{"compound": "sodium lead mercury chloride (Na2PbHgCl6)", "space_group": "R3, #146", "method": "PBEsol", "mh* (harmonic average over directions) [mₑ]": 1.232, "Voigt–Reuss–Hill shear modulus [GPa]": 7.47, "VRH Young's modulus [GPa]": 20.49, "C11 [GPa]": 37.02, "C12 [GPa]": 22.48, "C13 [GPa]": 21.63}
{"compound": "titanium rhodium arsenide (TiRhAs)", "space_group": "F-43m, #216", "method": "r2SCAN", "mh* (harmonic average over directions) [mₑ]": 0.543, "Voigt–Reuss–Hill shear modulus [GPa]": 60.54, "VRH Young's modulus [GPa]": 162.4, "C11 [GPa]": 227.8, "C12 [GPa]": 141.4}
{"compound": "yttrium scandium aluminum nitride (YScAlN3)", "space_group": "P3m1, #156", "system": "+2% strain along the [0001] axis, no transverse cell relaxation", "method": "PBEsol", "mh* (harmonic average over directions) [mₑ]": 0.425, "total energy per atom referenced to zero strain [meV atom⁻¹]": 5.774, "applied uniaxial stress (σ > 0 for tension) [GPa]": 8.390}
{"compound": "magnesium cadmium telluride (MgCd4Te5)", "space_group": "R3m, #160", "method": "PBEsol", "mh* (harmonic average over directions) [mₑ]": 0.194, "Voigt–Reuss–Hill shear modulus [GPa]": 13.57, "VRH Young's modulus [GPa]": 36.59, "C11 [GPa]": 62.38, "C12 [GPa]": 31.36}
{"compound": "scandium gallium nitride (Sc4Ga3N7)", "space_group": "Immm, #71", "method": "PBEsol", "mh* (harmonic average over directions) [mₑ]": 0.501, "Voigt–Reuss–Hill shear modulus [GPa]": 114.0, "VRH Young's modulus [GPa]": 290.8, "Voigt-Reuss-Hill Poisson ratio ν_VRH": 0.275, "longitudinal wave speed cL in a polycrystal [km s⁻¹]": 8.152}
{"compound": "calcium strontium silicide (CaSrSi)", "space_group": "F-43m, #216", "method": "PBEsol+D3(BJ)+SOC", "mh* (harmonic average over directions) [mₑ]": 0.560}
{"compound": "sodium lead iridium hydride (NaPbIrH6)", "space_group": "F-43m, #216", "method": "TASK", "remark": "doubtful", "mh* (harmonic average over directions) [mₑ]": 2.141}
{"compound": "Rb2InSbTe4", "space_group": "P2/m, #10", "method": "r2SCAN", "remark": "doubtful: two programs disagree under PBEsol", "mh* (harmonic average over directions) [mₑ]": 0.833}
{"compound": "MgAs2O4", "space_group": "C2/m, #12", "method": "r2SCAN", "mh* (harmonic average over directions) [mₑ]": 1.790, "maximum phonon frequency at Γ (simulation cell) [1/cm]": 741.5}
{"compound": "Ag2HgSiSTe3", "space_group": "Cm", "method": "r2SCAN", "mh* (harmonic average over directions) [mₑ]": 0.234}
{"compound": "calcium zinc oxide (Ca2ZnO3)", "space_group": "Immm, #71", "method": "r2SCAN", "remark": "doubtful: two programs disagree under PBEsol", "mh* (harmonic average over directions) [mₑ]": 1.177}
{"compound": "CaAgSbO4", "space_group": "I-4, #82", "method": "r2SCAN", "mh* (harmonic average over directions) [mₑ]": 5.532, "Voigt–Reuss–Hill shear modulus [GPa]": 3.74, "VRH Young's modulus [GPa]": 10.83, "C11 [GPa]": 66.16, "C12 [GPa]": 50.25}
{"compound": "Mg3STe2", "space_group": "Imm2", "method": "LDA", "mh* (harmonic average over directions) [mₑ]": 0.668}
{"compound": "Mg2AlGa3O8", "space_group": "R-3m", "method": "v2-sregTM", "mh* (harmonic average over directions) [mₑ]": 1.438}
{"compound": "K2CdGeO4", "space_group": "I-4, #82", "method": "r2SCAN+D3(BJ)", "remark": "doubtful", "mh* (harmonic average over directions) [mₑ]": 4.815}
{"compound": "silver zinc chloride (Ag2ZnCl4)", "space_group": "I-42m, #121", "method": "GFN1-xTB (tight binding)", "remark": "doubtful", "mh* (harmonic average over directions) [mₑ]": 2.417}
{"compound": "Ac4N2S3", "space_group": "C2/m, #12", "method": "TASK", "mh* (harmonic average over directions) [mₑ]": 1.219}
{"compound": "Na2ZnSiSe2S2", "space_group": "C2", "method": "PBEsol", "mh* (harmonic average over directions) [mₑ]": 0.584, "Voigt–Reuss–Hill shear modulus [GPa]": 13.33, "VRH Young's modulus [GPa]": 34.64, "Voigt-Reuss-Hill Poisson ratio ν_VRH": 0.299, "longitudinal wave speed cL in a polycrystal [km s⁻¹]": 3.760}
{"compound": "PbHg3ZnS5", "space_group": "R3m", "method": "MS1", "mh* (harmonic average over directions) [mₑ]": 0.187}
{"compound": "InAl4P3As2", "space_group": "I-4m2, #119", "method": "HSE06", "remark": "doubtful", "mh* (harmonic average over directions) [mₑ]": 0.325}
{"compound": "BeZn3S2Se2", "space_group": "Amm2, #38", "method": "r2SCAN", "mh* (harmonic average over directions) [mₑ]": 0.402}
{"compound": "GaB3P4", "space_group": "Cm, #8", "method": "PBEsol", "remark": "doubtful: the gap is so narrow that the bands may be inverted", "mh* (harmonic average over directions) [mₑ]": 0.325}
{"compound": "CsHgBrCl2", "space_group": "P21/m", "method": "r2SCAN", "remark": "doubtful", "mh* (harmonic average over directions) [mₑ]": 2.584}
{"compound": "CsK4CuO2S", "space_group": "P4/mmm, #123", "method": "MS-B86bl", "remark": "doubtful", "mh* (harmonic average over directions) [mₑ]": 3.969}